| formula | symmetry | method | result |
|---|---|---|---|
| SrAuScTe₃ | Pnma, #62 | r2SCAN+rVV10 | Au-site Vzz -5.92 ×10²¹ V/m²; EFG asymmetry parameter η at the Au site 0.00 |
| MnIrZn₂ | I4/mmm, #139 | r²SCAN | Ir-site Vzz 2.65 ×10²¹ V/m²; EFG asymmetry parameter η at the Ir site 0.00 |